[r2SCAN] NiSi2 (space group Fm-3m), interstitial H, another low site, H next to 1 Ni and 2 Si, 1.39 Å from the nearest ideal Si site: shortest H-Ni distance = 1.58 Å, shortest H-Si distance = 1.64 Å
[r2SCAN] NiSi (space group Pnma), interstitial H paired with As substituting for Si, MnP structure type, 96 lattice sites, pair separation 5.14 Å, no common host nearest neighbours, H with 3 Ni and 2 Si nearest neighbours: shortest H-Ni distance = 1.66 Å